willemite-II Si3N4 (I-43d), +2.4% uniaxial strain along [111]; GLLB-SC (remark: doubtful); me* 0.37 m_e; vs experiment: Si3N4 (amorphous): electron mass 0.5 m_e (film, approximate value)
rutile O₂Sn, [001] axis strained uniaxially by -3%; DFT-PBE; me* 0.19 m_e; vs experiment: unstrained O2Sn (P42/mnm): electron mass 0.3 m_e (density-of-states)